compound & space group & case & theory & remark & γ_surf [J/m2] \\
\hline
AcH3 & Fm-3m & (111) surface, another cut & r2SCAN+rVV10 & may be polar & 1.28 \\
(100) defect chalcopyrite ZnGa₂S₄ surface & I4̄, No. 82 & - & r2SCAN+rVV10 & - & 0.77 \\
(0001) HgZr₂TiS₆ surface & P3̄m1, No. 164 & - & r2SCAN meta-GGA & - & 0.04 \\
KSiHS & Pnma & (001) surface & r2SCAN+rVV10 & - & 0.24 \\